Computed values

* amorphous InGaZnO4, O atom (neighbours Ga at 1.81 Å (which has 4 O), Zn at 1.97 Å (4 O), In at 2.08 Å (6 O)), defect-free, quenched sample 6, 1 eV broadening, energy scale calibrated to ZnO's measured peak: r²SCAN with half a core hole (remark: not checked against measurements; a learned potential made the glass) cross section at the 1st of 3 maxima in the O K-edge NEXAFS spectrum 1.04 Mb, maximum cross-section σ$_{max}$ of O K-edge absorption peak 2 of 3 1.02 Mb, photoabsorption cross-section σ at the 3rd of 3 O K-edge peaks 0.49 Mb